## HgZnS2 [P3m1, No. 156]
GGA-PBE results
electron band mass: 0.07 m0

## rock-salt CaO [Fm-3m, No. 225], +0.8% uniaxial strain along [111]
GLLB-SC results
electron band mass: 0.63 m0
measured: unstrained CaO (phase not stated): electron mass = 0.5 m_e (700 K, Hall mobility)

## NaNCO [R3m, No. 160], +0.5% biaxial strain in the (0001) plane
mBJ results
electron band mass: 0.71 m0

## GeSiC2 [P-4m2], +0.5% uniaxial strain along [001]
mBJ+SOC results
electron band mass: 0.33 m0

## cubic CeO2, at 10 GPa
r²SCAN results
remark: doubtful
electron band mass: 3.15 m0

## B2PSb [R3m, No. 160], +3% uniaxial strain along [0001]
PBE+D3(BJ) results
remark: doubtful: the gap is so narrow that the bands may be inverted
electron band mass: 0.31 m0

## O3-NaRhO2 [R-3m, No. 166], -3% biaxial strain in the (0001) plane
MS2 results
electron band mass: 0.77 m0

## Ca4Se3O [Pm-3m, No. 221]
DFT-LDA results
electron band mass: 0.36 m0

## SrS [Fm-3m], on the lattice of CaS
GGA-PBE results
electron band mass: 0.35 m0

## wurtzite ZnO, +2.25% biaxial strain in the (0001) plane
PW91 results
electron band mass: 0.15 m0
measured: unstrained ZnO (wurtzite, P63mc): electron mass = 0.275 m_e (6 K, cyclotron resonance)

## rock-salt PbSe
GGA-PBE results
electron band mass: 0.13 m0
measured: electron mass = 0.3 m_e (density-of-states)

## Ca4S3O [Pm-3m, No. 221]
revPBE+D3(BJ) results
electron band mass: 0.43 m0